Simulation summary

When trigonal Zn2SrAs2 (#164) is calculated with the study of doping limits (r2SCAN, against HSE06's band edges), the n-type Fermi-level pinning position below the conduction band edge is 0.01 eV and the p-type doping limit relative to the valence band maximum is -0.95 eV. When monoclinic Ti2In2O7 (#12) is calculated with the study of doping limits (r2SCAN, against HSE06's band edges), the n-type Fermi-level pinning position below the conduction band edge is 0.29 eV and the p-type doping limit relative to the valence band maximum is 2.09 eV. When luzonite-type In0.25Ga0.75As is calculated with the study of doping limits (r2SCAN+rVV10, against HSE06's band edges), the n-type Fermi-level pinning position below the conduction band edge is -0.58 eV and the p-type doping limit relative to the valence band maximum is -0.70 eV. When AgCuInGaTe4 (I-4) is calculated with the study of doping limits (r2SCAN, against HSE06's band edges), the n-type Fermi-level pinning position below the conduction band edge is 0.30 eV and the p-type doping limit relative to the valence band maximum is -0.24 eV. We ran the study of doping limits (r2SCAN, against HSE06's band edges) on Ti3SnO8 (P2) and found that its n-type Fermi-level pinning position below the conduction band edge is 0.06 eV, its p-type doping limit relative to the valence band maximum is 1.78 eV and its doping limit (lesser of n-type and p-type) is 0.06 eV. When monoclinic ReBa2LiN4 (#11) is calculated with the study of doping limits (r2SCAN, against HSE06's band edges), the n-type Fermi-level pinning position below the conduction band edge is -0.97 eV, the p-type doping limit relative to the valence band maximum is 1.07 eV and the doping limit (lesser of n-type and p-type) is -0.97 eV. We ran the study of doping limits (r2SCAN, against HSE06's band edges) on InAgTe2 chalcopyrite and found that its n-type Fermi-level pinning position below the conduction band edge is -0.012 eV and its p-type doping limit relative to the valence band maximum is -0.14 eV. We ran the study of doping limits (r2SCAN, against HSE06's band edges) on rhombohedral ZnMgTeSe (#160) and found that its n-type Fermi-level pinning position below the conduction band edge is 0.17 eV and its p-type doping limit relative to the valence band maximum is -0.36 eV. When Cd2TeSe (P-4m2) is calculated with the study of doping limits (r2SCAN+rVV10, against HSE06's band edges), the n-type Fermi-level pinning position below the conduction band edge is -0.66 eV, the p-type doping limit relative to the valence band maximum is -0.18 eV and the doping limit (lesser of n-type and p-type) is -0.66 eV. We ran the study of doping limits (r2SCAN, against HSE06's band edges) on La2MgGeO6 (R-3) and found that its n-type Fermi-level pinning position below the conduction band edge is 2.07 eV and its p-type doping limit relative to the valence band maximum is 1.25 eV. We ran the study of doping limits (r2SCAN, against HSE06's band edges) on Sr3Al2O6 (I4/mmm) and found that its n-type Fermi-level pinning position below the conduction band edge is 0.61 eV and its p-type doping limit relative to the valence band maximum is 0.41 eV. We ran the study of doping limits (r2SCAN+rVV10, against HSE06's band edges) on monoclinic Cd3TeSe2 (#9) and found that its n-type Fermi-level pinning position below the conduction band edge is -0.68 eV, its p-type doping limit relative to the valence band maximum is -0.09 eV and its doping limit (lesser of n-type and p-type) is -0.68 eV. We ran the study of doping limits (r2SCAN, against HSE06's band edges) on ScAlO3 perovskite (Pnma) and found that its n-type Fermi-level pinning position below the conduction band edge is 1.12 eV and its p-type doping limit relative to the valence band maximum is 0.74 eV. When LuGaO3 (P63cm) is calculated with the study of doping limits (r2SCAN, against HSE06's band edges), the n-type Fermi-level pinning position below the conduction band edge is -0.33 eV, the p-type doping limit relative to the valence band maximum is 1.34 eV and the doping limit (lesser of n-type and p-type) is -0.33 eV. We ran the study of doping limits (r2SCAN+rVV10, against HSE06's band edges) on monoclinic TlGe3SbTe5 (#8) and found that its n-type Fermi-level pinning position below the conduction band edge is 0.61 eV. When orthorhombic La2Te2S (#36) is calculated with the study of doping limits (r2SCAN+rVV10, against HSE06's band edges), the n-type Fermi-level pinning position below the conduction band edge is -0.55 eV, the p-type doping limit relative to the valence band maximum is 0.36 eV and the higher of the two doping limits, each measured into the gap from its band edge is 0.36 eV.